Simulation summary

crystal	space group	method	remark	result
FeK₃O₄	Pnma, #62	r²SCAN+U	-	maximum on-site magnetic moment 2.34 μ_B; magnetization 0.25 T; E(lowest non-FM order) − E(FM) 2 meV per magnetic atom
Lu₃Eu₃O₂N₄	P4/mmm, #123	r²SCAN	the magnetic order is undecided	maximum on-site magnetic moment 6.46 μ_B; magnetization 0.00 T; Fermi-level spin polarization magnitude 0.0 %; E(lowest non-FM order) − E(FM) -1 meV per magnetic atom